Simulation summary

[transition-state theory on r2SCAN+rVV10] Si₀.₅Ge₀.₅(100)-(2×1) with one Cl per dimer atom, etch step Cl2(g) → Cl (held as an anion, near the surface but with no covalent bond to it) + Cl (on the site's own Ge and its neighbour Si), with the surface's Ge-Si (the named bond) parted (the first reaction of Cl2 near the Ge-Si dimer bond of (*Si)2(*SiCl)GeCl), near the site: one Si atom starts bonded to Cl at 2.04, Ge at 2.38, Ge at 2.39, Ge at 2.46 Å, 1.22 nm² cell (remark: this method missed its lab check on barriers; another bond may react more easily; one random arrangement of the alloy): base-10 logarithm of the forward rate per unoccupied site in s⁻¹, from the gas at 1 Torr, 25 °C = -3.9, base-10 logarithm of the forward rate per unoccupied site in s⁻¹, from the gas at 1 Torr, 250 °C = -1.2, base-10 logarithm of the forward rate per unoccupied site in s⁻¹, from the gas at 1 Torr, 600 °C = 0.4, lg(k/s⁻¹) at 25 °C, reactant already adsorbed = 2.8, lg(k/s⁻¹) at 250 °C, reactant already adsorbed = 6.7
[transition-state theory on r2SCAN+rVV10] β-Si₃N₄(0001) with a mixed termination of 6.0 OH nm⁻² and 6.0 NH nm⁻², etch step (*N)2Si(OH)2 + H2O(g) → (*N)Si(OH)3 + *NH (H2O breaking the Si-N back bond; once the site has reacted with 1 H2O; the site also has a dative bond to *NH2), 1.50 nm² surface cell (remark: this method missed its lab check on barriers; a higher saddle may lie on the way; includes the relief of any strain from the step before; the surface is metastable, as it has a lower form): log10 of the forward rate per vacant site (s⁻¹) from the gas at a reactant partial pressure of 1 Torr and 250 °C = -2.9, log10 of the forward rate per vacant site (s⁻¹) from the gas at a reactant partial pressure of 1 Torr and 600 °C = -1.0, log10 of the rate constant in s⁻¹ for passage from the adsorbed state through the TS at 25 °C = -7.1, log10 of the rate constant in s⁻¹ for passage from the adsorbed state through the TS at 250 °C = 1.3, log10 of the rate constant in s⁻¹ for passage from the adsorbed state through the TS at 600 °C = 5.7
[transition-state theory on RPBE//r2SCAN+rVV10] otherwise Cl-terminated Si(001)-(2×1), reaction Si3H8(g) → Si3H7* + H* (dissociative adsorption) at the two atoms of one dimer (bare Si and bare Si), 2.36 nm² supercell (remark: r2SCAN+rVV10 missed its lab check on barriers): log10 of the gas-surface reaction rate per available site (s⁻¹) at a reactant partial pressure of 1 Torr and 400 °C = -3.4, log10 of the gas-surface reaction rate per available site (s⁻¹) at a reactant partial pressure of 1 Torr and 600 °C = -2.5, log10 of the gas-surface reaction rate per available site (s⁻¹) at a reactant partial pressure of 1 Torr and 800 °C = -1.9, log10 of the gas-surface reaction rate per available site (s⁻¹) at a reactant partial pressure of 1 Torr and 1000 °C = -1.5
[transition-state theory on HSE06-D3(BJ)//r2SCAN+rVV10] clean GaAs(110), etch step CH2F2(g) → CH2F (on 1 As) + F (on 1 Ga) (CH2F2 breaking its C-F bond), 1.35 nm² surface cell (remark: not checked against measurements): log10 of the forward rate per vacant site (s⁻¹) from the gas at a reactant partial pressure of 1 Torr and 25 °C = -10.6, log10 of the forward rate per vacant site (s⁻¹) from the gas at a reactant partial pressure of 1 Torr and 250 °C = -5.3, log10 of the forward rate per vacant site (s⁻¹) from the gas at a reactant partial pressure of 1 Torr and 600 °C = -2.2, log10 of the rate constant in s⁻¹ for passage from the adsorbed state through the TS at 25 °C = -4.9, log10 of the rate constant in s⁻¹ for passage from the adsorbed state through the TS at 250 °C = 2.3, log10 of the rate constant in s⁻¹ for passage from the adsorbed state through the TS at 600 °C = 6.1
[transition-state theory on r2SCAN+rVV10] AlN(101̄0) with all outermost Al and N atoms singly capped by F and H respectively, etch step *NH + HCl(g) → Cl (on 1 Al) + *NH-H (HCl splitting its H-Cl bond), 0.93 nm² surface cell (remark: not checked against measurements): log10 of the forward rate per vacant site (s⁻¹) from the gas at a reactant partial pressure of 1 Torr and 25 °C = -28.2, log10 of the forward rate per vacant site (s⁻¹) from the gas at a reactant partial pressure of 1 Torr and 250 °C = -15.3, log10 of the forward rate per vacant site (s⁻¹) from the gas at a reactant partial pressure of 1 Torr and 600 °C = -8.3, log10 of the rate constant in s⁻¹ for passage from the adsorbed state through the TS at 25 °C = -25.6, log10 of the rate constant in s⁻¹ for passage from the adsorbed state through the TS at 250 °C = -9.9, log10 of the rate constant in s⁻¹ for passage from the adsorbed state through the TS at 600 °C = -1.6
[transition-state theory on HSE06-D3(BJ)//r2SCAN+rVV10 with a ωB97M-V cluster correction] (101) face of α-cristobalite (SiO₂) bearing 4.9 single silanols (≡Si–OH) per square nanometre, reaction O-GeF3* + H2O → O-GeF2(OH)* + HF (co-reactant's ligand exchange; following O-H* + GeF4 → O-GeF3* + HF; the grafted Ge is bonded to one O of the surface), 1.63 nm² supercell (remark: r2SCAN+rVV10 missed its lab check on barriers; a higher saddle may lie on the way; the products lie above the transition state): log10 of the gas-surface reaction rate per available site (s⁻¹) at a reactant partial pressure of 1 Torr and 100 °C = 3.9, log10 of the gas-surface reaction rate per available site (s⁻¹) at a reactant partial pressure of 1 Torr and 200 °C = 3.1, log10 of the gas-surface reaction rate per available site (s⁻¹) at a reactant partial pressure of 1 Torr and 300 °C = 2.6, log10 of the gas-surface reaction rate per available site (s⁻¹) at a reactant partial pressure of 1 Torr and 400 °C = 2.2, lg(k/s⁻¹) for passage over the barrier from the adsorbed state at 100 °C = 7.1, lg(k/s⁻¹) for passage over the barrier from the adsorbed state at 200 °C = 8.1
[transition-state theory on HSE06-D3(BJ)//r2SCAN+rVV10] GaN(0001), with three Cl for every four top Ga atoms, ligand transfer Cl* + HCOOH → HCOO* + HCl, which hands HCOO to a top Ga atom (originally bonded to 3 N and 2 Cl), 1.05 nm² cell (remark: r2SCAN+rVV10 missed its lab check on barriers; a higher saddle may lie on the way; the polar slab has an unscreened field): base-10 logarithm of the forward rate per unoccupied site in s⁻¹, from the gas at 1 Torr, 150 °C = -6.2, base-10 logarithm of the forward rate per unoccupied site in s⁻¹, from the gas at 1 Torr, 250 °C = -5.0, base-10 logarithm of the forward rate per unoccupied site in s⁻¹, from the gas at 1 Torr, 350 °C = -4.2, lg(k/s⁻¹) at 150 °C, reactant already adsorbed = -1.2, lg(k/s⁻¹) at 250 °C, reactant already adsorbed = 1.6, lg(k/s⁻¹) at 350 °C, reactant already adsorbed = 3.4
[transition-state theory on r2SCAN+rVV10] clean TiO₂(110) (rutile), ligand transfer O* + COF2 → O-COF* + F*, which hands F to a top Ti atom (originally bonded to 5 O), 1.15 nm² surface cell (remark: not checked against measurements; sensitive to the slab's thickness): base-10 logarithm of the forward rate per unoccupied site in s⁻¹, from the gas at 1 Torr, 250 °C = 2.7, base-10 logarithm of the forward rate per unoccupied site in s⁻¹, from the gas at 1 Torr, 350 °C = 2.2, lg(k/s⁻¹) at 150 °C, reactant already adsorbed = 2.5, lg(k/s⁻¹) at 250 °C, reactant already adsorbed = 4.4, lg(k/s⁻¹) at 350 °C, reactant already adsorbed = 5.7
[transition-state theory on RPBE//r2SCAN+rVV10] LiF(100) surface, ligand transfer F* + SiCl3(CH3) → Cl* + SiFCl2(CH3), which hands Cl to a top Li atom (originally bonded to 5 F), 1.18 nm² surface cell (remark: r2SCAN+rVV10 missed its lab check on barriers; a lower path may exist): base-10 logarithm of the forward rate per unoccupied site in s⁻¹, from the gas at 1 Torr, 150 °C = -14.5, base-10 logarithm of the forward rate per unoccupied site in s⁻¹, from the gas at 1 Torr, 250 °C = -11.4, base-10 logarithm of the forward rate per unoccupied site in s⁻¹, from the gas at 1 Torr, 350 °C = -9.4
[transition-state theory on rev-vdW-DF2//r2SCAN+rVV10] beta-ZrF₄ (1̄11), ligand transfer F* + GaCl3 → Cl* + GaFCl2, which hands Cl to a top Zr atom (originally bonded to 6 F), 1.80 nm² surface cell (remark: r2SCAN+rVV10 missed its lab check on barriers; a higher saddle may lie on the way; a lower path may exist; the barrier may be largely the molecule's release from another site; the products lie above the transition state): base-10 logarithm of the forward rate per unoccupied site in s⁻¹, from the gas at 1 Torr, 150 °C = 0.5, base-10 logarithm of the forward rate per unoccupied site in s⁻¹, from the gas at 1 Torr, 250 °C = 0.3, base-10 logarithm of the forward rate per unoccupied site in s⁻¹, from the gas at 1 Torr, 350 °C = 0.3, lg(k/s⁻¹) at 150 °C, reactant already adsorbed = 4.3, lg(k/s⁻¹) at 250 °C, reactant already adsorbed = 5.8, lg(k/s⁻¹) at 350 °C, reactant already adsorbed = 6.8
[transition-state theory on HSE06-D3(BJ)//r2SCAN+rVV10 with a ωB97M-V cluster correction] fully F-passivated 4H-SiC(0001̄) surface, with one F bonded to every outermost C atom, etch step F(g) → F (on its neighbour Si), with the surface's C-Si parted (the first reaction of F• near the C-Si back bond of (*Si)3CF), 0.98 nm² surface cell (remark: r2SCAN+rVV10 missed its lab check on barriers; another bond may react more easily; on the hexagonally stacked one of this polytype's two terraces; semilocal DFT tends to lower or remove radicals' barriers): base-10 logarithm of the forward rate per unoccupied site in s⁻¹, from the gas at 1 Torr, 25 °C = 1.0, base-10 logarithm of the forward rate per unoccupied site in s⁻¹, from the gas at 1 Torr, 250 °C = 2.4, base-10 logarithm of the forward rate per unoccupied site in s⁻¹, from the gas at 1 Torr, 600 °C = 3.3
[transition-state theory on r2SCAN+rVV10] bare hexagonal La2O3(0001), etch step CH3F(g) → CH3 (on 1 O) + F (on 3 La), with the surface's La-O formed (CH3F breaking its C-F bond), 1.20 nm² cell (remark: not checked against measurements): log10 of the forward rate per vacant site (s⁻¹) from the gas at a reactant partial pressure of 1 Torr and 25 °C = -23.7, log10 of the forward rate per vacant site (s⁻¹) from the gas at a reactant partial pressure of 1 Torr and 250 °C = -12.5, log10 of the forward rate per vacant site (s⁻¹) from the gas at a reactant partial pressure of 1 Torr and 600 °C = -6.3, log10 of the rate constant in s⁻¹ for passage from the adsorbed state through the TS at 25 °C = -20.4, log10 of the rate constant in s⁻¹ for passage from the adsorbed state through the TS at 250 °C = -6.7, log10 of the rate constant in s⁻¹ for passage from the adsorbed state through the TS at 600 °C = 0.7
[transition-state theory on RPBE//r2SCAN+rVV10] (001)-oriented tetragonal SrTiO₃ with a clean SrO-terminated surface, etch step CH3F(g) → CH3 (on 1 O) + F (on 2 Sr), with the surface's Ti-O parted (CH3F breaking its C-F bond), 1.21 nm² surface cell (remark: not checked against measurements): base-10 logarithm of the forward rate per unoccupied site in s⁻¹, from the gas at 1 Torr, 25 °C = -29.1, base-10 logarithm of the forward rate per unoccupied site in s⁻¹, from the gas at 1 Torr, 250 °C = -15.6, base-10 logarithm of the forward rate per unoccupied site in s⁻¹, from the gas at 1 Torr, 600 °C = -8.2
[transition-state theory on rev-vdW-DF2//r2SCAN+rVV10] ZnF₂(110) surface, ligand transfer F* + SiHCl(CH3)2 → H* + SiFCl(CH3)2, which hands H to a top Zn atom (originally bonded to 5 F), 1.65 nm² surface cell (remark: r2SCAN+rVV10 missed its lab check on barriers; a lower path may exist; the barrier may be largely the molecule's release from another site): base-10 logarithm of the forward rate per unoccupied site in s⁻¹, from the gas at 1 Torr, 150 °C = -4.5, base-10 logarithm of the forward rate per unoccupied site in s⁻¹, from the gas at 1 Torr, 250 °C = -3.6, base-10 logarithm of the forward rate per unoccupied site in s⁻¹, from the gas at 1 Torr, 350 °C = -3.0, lg(k/s⁻¹) at 150 °C, reactant already adsorbed = -3.0, lg(k/s⁻¹) at 250 °C, reactant already adsorbed = -0.2, lg(k/s⁻¹) at 350 °C, reactant already adsorbed = 1.8
[transition-state theory on r2SCAN+rVV10] bare InAs(001)-β2(2×4), reaction In(CH3)3(g) → In(CH3)2* + CH3* (dissociative adsorption) at the two atoms of one dimer (bare As and bare As), first-layer dimer, supercell area 2.96 nm² (remark: this method missed its lab check on barriers; a barrierless path may exist): log10 of the rate in s⁻¹ per unoccupied site for gas-phase reactant at 1 Torr crossing the barrier at 400 °C = -2.2, log10 of the rate in s⁻¹ per unoccupied site for gas-phase reactant at 1 Torr crossing the barrier at 550 °C = -1.7, log10 of the rate in s⁻¹ per unoccupied site for gas-phase reactant at 1 Torr crossing the barrier at 700 °C = -1.2, common logarithm of the rate constant in s⁻¹ for the adsorbed reactant to cross the barrier at 400 °C = 4.4, common logarithm of the rate constant in s⁻¹ for the adsorbed reactant to cross the barrier at 550 °C = 5.9, common logarithm of the rate constant in s⁻¹ for the adsorbed reactant to cross the barrier at 700 °C = 6.9
[transition-state theory on RPBE//r2SCAN+rVV10] fivefold-coordinated site on GaF₃(011̄2), ligand transfer F* + SOCl2 → Cl* + SOFCl, which hands Cl to a top Ga atom (originally bonded to 5 F), 2.01 nm² surface cell (remark: r2SCAN+rVV10 missed its lab check on barriers; the barrier may be largely the molecule's release from another site): base-10 logarithm of the forward rate per unoccupied site in s⁻¹, from the gas at 1 Torr, 150 °C = -9.9, base-10 logarithm of the forward rate per unoccupied site in s⁻¹, from the gas at 1 Torr, 250 °C = -8.1, base-10 logarithm of the forward rate per unoccupied site in s⁻¹, from the gas at 1 Torr, 350 °C = -6.8
[transition-state theory on RPBE//r2SCAN+rVV10] otherwise adsorbate-free InP(110) surface, reaction AsH3(g) + Cl* → AsH2* + HCl(g) (exchange with a surface group; the molecule's H atom bonds to the surface group's Cl atom, and the rest of the molecule stays on the surface) at a surface In atom, neighbouring P atom carrying H, lateral cell area 1.47 nm² (remark: not checked against measurements; the barrier may be largely the molecule's release from another site; the products lie above the transition state; the saddle may be that of another motion): log10 of the rate in s⁻¹ per unoccupied site for gas-phase reactant at 1 Torr crossing the barrier at 400 °C = -3.4, log10 of the rate in s⁻¹ per unoccupied site for gas-phase reactant at 1 Torr crossing the barrier at 550 °C = -2.1, log10 of the rate in s⁻¹ per unoccupied site for gas-phase reactant at 1 Torr crossing the barrier at 700 °C = -1.3
[transition-state theory on HSE06-D3(BJ)//r2SCAN+rVV10 with a ωB97M-V cluster correction] (2×1) Ge(100) with one fluorine atom chemisorbed on each atom of the surface dimers, etch step (*Ge)GeF3 + HF(g) → *GeH + GeF4(g) (HF breaking the last Ge-Ge back bond; once the site has reacted with 2 F2), 1.28 nm² surface cell (remark: r2SCAN+rVV10 missed its lab check on barriers; other bonds change too): log10 of the forward rate per vacant site (s⁻¹) from the gas at a reactant partial pressure of 1 Torr and 25 °C = -24.1, log10 of the forward rate per vacant site (s⁻¹) from the gas at a reactant partial pressure of 1 Torr and 250 °C = -12.6, log10 of the forward rate per vacant site (s⁻¹) from the gas at a reactant partial pressure of 1 Torr and 600 °C = -6.4, log10 of the rate constant in s⁻¹ for passage from the adsorbed state through the TS at 25 °C = -23.1, log10 of the rate constant in s⁻¹ for passage from the adsorbed state through the TS at 250 °C = -7.8, log10 of the rate constant in s⁻¹ for passage from the adsorbed state through the TS at 600 °C = 0.4
[transition-state theory on ωB97M-V//r2SCAN+rVV10] diamond(100)(2×1) with each dimer atom capped by one H, etch step H2O2(g) → H2O (near the surface, with no covalent bond to it) + O (on a further C and a further H), with the surface's C-H parted (the first reaction of H2O2 near the C-C back bond of (*C)2(*CH)CH), 1.01 nm² surface cell (remark: r2SCAN+rVV10 missed its lab check on barriers; another bond may react more easily; its electronic state is in doubt): base-10 logarithm of the forward rate per unoccupied site in s⁻¹, from the gas at 1 Torr, 25 °C = -31.1, base-10 logarithm of the forward rate per unoccupied site in s⁻¹, from the gas at 1 Torr, 250 °C = -16.5, base-10 logarithm of the forward rate per unoccupied site in s⁻¹, from the gas at 1 Torr, 600 °C = -8.4, lg(k/s⁻¹) at 25 °C, reactant already adsorbed = -24.7, lg(k/s⁻¹) at 250 °C, reactant already adsorbed = -8.9
[transition-state theory on r2SCAN+rVV10] clean Cu(110) surface, etch step CHF3(g) → CHF2 (on 2 Cu) + F (on 2 Cu) (CHF3 breaking its C-F bond), 1.08 nm² surface cell (remark: not checked against measurements): base-10 logarithm of the forward rate per unoccupied site in s⁻¹, from the gas at 1 Torr, 25 °C = -15.4, base-10 logarithm of the forward rate per unoccupied site in s⁻¹, from the gas at 1 Torr, 250 °C = -7.2, base-10 logarithm of the forward rate per unoccupied site in s⁻¹, from the gas at 1 Torr, 600 °C = -2.6, lg(k/s⁻¹) at 25 °C, reactant already adsorbed = -9.3, lg(k/s⁻¹) at 250 °C, reactant already adsorbed = 0.4, lg(k/s⁻¹) at 600 °C, reactant already adsorbed = 5.7
[transition-state theory on r2SCAN+rVV10] bare Al(111), reaction SiH4 → SiH3* + H* (dissociative adsorption), 1.10 nm² cell (remark: this method missed its lab check on barriers; a barrierless path may exist; a higher saddle may lie on the way): log10 of the rate in s⁻¹ per unoccupied site for gas-phase reactant at 1 Torr crossing the barrier at 100 °C = -3.3, log10 of the rate in s⁻¹ per unoccupied site for gas-phase reactant at 1 Torr crossing the barrier at 200 °C = -1.9, log10 of the rate in s⁻¹ per unoccupied site for gas-phase reactant at 1 Torr crossing the barrier at 300 °C = -1.0, log10 of the rate in s⁻¹ per unoccupied site for gas-phase reactant at 1 Torr crossing the barrier at 400 °C = -0.3, common logarithm of the rate constant in s⁻¹ for the adsorbed reactant to cross the barrier at 100 °C = 2.7, common logarithm of the rate constant in s⁻¹ for the adsorbed reactant to cross the barrier at 200 °C = 4.5
[transition-state theory on r2SCAN+rVV10] amorphous HfO2 with 6.7 OH per nm², reaction O-AlMeCl* + H2O → O-AlCl(OH)* + CH4 (co-reactant's ligand exchange; following O-H* + AlMe2Cl → O-AlMeCl* + CH4; the grafted Al is bonded to one O and one OH of the surface), 1.19 nm² cell (remark: this method missed its lab check on barriers; one patch of a glass that a learned potential made; the barrier may be largely the molecule's release from another site): log10 of the gas-surface reaction rate per available site (s⁻¹) at a reactant partial pressure of 1 Torr and 100 °C = 0.5, log10 of the gas-surface reaction rate per available site (s⁻¹) at a reactant partial pressure of 1 Torr and 200 °C = 0.6, log10 of the gas-surface reaction rate per available site (s⁻¹) at a reactant partial pressure of 1 Torr and 300 °C = 0.8, log10 of the gas-surface reaction rate per available site (s⁻¹) at a reactant partial pressure of 1 Torr and 400 °C = 0.9, lg(k/s⁻¹) for passage over the barrier from the adsorbed state at 100 °C = 0.8, lg(k/s⁻¹) for passage over the barrier from the adsorbed state at 200 °C = 3.1
[transition-state theory on rev-vdW-DF2//r2SCAN+rVV10] hydroxyl-covered α-Al₂O₃(0001) surface bearing 15.3 bridging OH groups nm⁻², reaction O-AlEt2* + H2O2 → O-AlEt(OEt)* + H2O (oxidant's insertion; following O-H* + AlEt3 → O-AlEt2* + C2H6; the grafted Al is bonded to one O and one OH of the surface), 1.37 nm² surface cell (remark: not checked against measurements): log10 of the rate in s⁻¹ per unoccupied site for gas-phase reactant at 1 Torr crossing the barrier at 400 °C = 4.6, common logarithm of the rate constant in s⁻¹ for the adsorbed reactant to cross the barrier at 100 °C = 8.2, common logarithm of the rate constant in s⁻¹ for the adsorbed reactant to cross the barrier at 200 °C = 9.1, common logarithm of the rate constant in s⁻¹ for the adsorbed reactant to cross the barrier at 300 °C = 9.6, common logarithm of the rate constant in s⁻¹ for the adsorbed reactant to cross the barrier at 400 °C = 10.0
[transition-state theory on HSE06-D3(BJ)//r2SCAN+rVV10] clean GaSb(110), etch step *GaBr + HBr(g) → *GaBr-Br + H (on 1 Sb), where Br is shared with Ga (HBr splitting its H-Br bond; once the site has reacted with 1 HBr), 1.58 nm² surface cell (remark: not checked against measurements; a barrierless path may exist; a higher saddle may lie on the way; the molecule first splits at other atoms; the saddle covers only a later part of the step): log10 of the forward rate per vacant site (s⁻¹) from the gas at a reactant partial pressure of 1 Torr and 250 °C = 4.4, log10 of the forward rate per vacant site (s⁻¹) from the gas at a reactant partial pressure of 1 Torr and 600 °C = 3.8, decadic logarithm of the rate coefficient in s⁻¹ for passage over the barrier from the path's initial configuration at 25 °C = -4.9, decadic logarithm of the rate coefficient in s⁻¹ for passage over the barrier from the path's initial configuration at 250 °C = 2.6, decadic logarithm of the rate coefficient in s⁻¹ for passage over the barrier from the path's initial configuration at 600 °C = 6.6